Simulation summary

DFT-LDA predicts that Co$_4$VLu in F$\bar{4}$3m has a net magnetic moment μ of 0.0 Bohr magnetons per atom.